Computed values

[r2SCAN meta-GGA] SrLa2AlC (space group P4/mmm): mass per unit volume = 4.636 g/cm³, average nearest-neighbor distance = 2.827 Å, unit-cell edge length a = 5.181 Å, lattice constant c = 5.397 Å, average C-site bond length (6 nearest neighbors) = 2.626 Å
[DFT (PBEsol)] In₅Ga (space group #12): average volume per atom = 24.3 Å^3/atom